Calculated properties

When LiYbSe2 (space group R-3m) (on the lattice of LiYbS2) is calculated with HSEsol (remark: 4f levels left out), the computed energy gap is 1.58 eV.

When KBaHgSb (space group P4̄3m, #215) is calculated with r2SCAN meta-GGA, the unit-cell edge length a is 8.358 Å, the theoretical density is 5.675 g/cc and the mean nearest-neighbour (NN) spacing is 3.569 Å.

We ran PET-MAD-S 1.6 (machine-learned potential) on LaTiP₂ (space group R3̄m, #166) and found that its isotropic shear modulus μ (Hill approximation) is 64.16 GPa, its Hill Young's modulus EH is 155.6 GPa, its C11 is 163.6 GPa, its C12 is 41.83 GPa, its C13 is 59.22 GPa and its C33 is 166.5 GPa.

We ran r2SCAN+D3(BJ) on NbCdI4 (space group C2/m) and found that its V/N is 33.7 Å³/atom.

We ran HSE06 hybrid DFT on RbAmO₂F₂ (space group R3̄m, #166) and found that its net spin moment is 0.67 μ_B/atom.

We ran PET-MAD-S 1.6 (machine-learned potential) on CdAl₈ (space group I4/mmm, #139) and found that its K0 is 82 GPa.

We ran DFT (PBEsol) on Y2BiSe (space group Fd-3m) and found that its formation enthalpy is -1.41 eV/atom.

We ran r2SCAN+SOC on Sc₂AsTe (space group R3̄m, #166) (+1% uniaxial deformation along [112̄0]) and found that its computed energy gap is 0.00 eV.

When Ge₂MnTe₄ (space group R3̄m, #166) is calculated with r2SCAN+rVV10, the net spin moment is 0.50 μ_B/atom.

When C₂H₁₀N₂OS₃W (space group P2₁/c, #14) is calculated with HSE06+D3, the computed energy gap is 3.54 eV.

We ran optB88-vdW on Rh₄Zn₃As (space group I4/mmm, #139) and found that its N(E) within ~0.2 eV of EF is 0.274 states/eV per atom.

When W₂Ta₃Ni (space group P4/mmm, #123) is calculated with r2SCAN meta-GGA, the unit-cell edge length a is 3.249 Å, the cell length c is 9.092 Å, the theoretical density is 16.77 g/cc, the mean nearest-neighbour (NN) spacing is 2.720 Å, the minimum first-shell coordination distance d_min of W is 2.639 Å and the longest W–neighbour distance in the first coordination sphere is 2.776 Å.

When ScNaV2O7 (space group C2) is calculated with DFT (PBEsol), the V/N is 13.6 Å³/atom.

We ran DFT (PBEsol) on CoNi₂Si₃ (space group P4/mmm, #123) and found that its formation enthalpy is -0.44 eV/atom.

We ran r2SCAN meta-GGA on AlGaTeSSe (space group Pc) and found that its unit-cell edge length a is 8.147 Å, its b lattice parameter is 9.779 Å, its cell length c is 7.266 Å, its theoretical density is 3.861 g/cc, its mean nearest-neighbour (NN) spacing is 2.379 Å and its β angle of the conventional unit cell is 94.73 degrees.

We ran GLLB-SC on hexagonal delafossite ScCuO₂ (-0.75% uniaxial deformation along [0001]) and found that its me* is 0.76 m_0.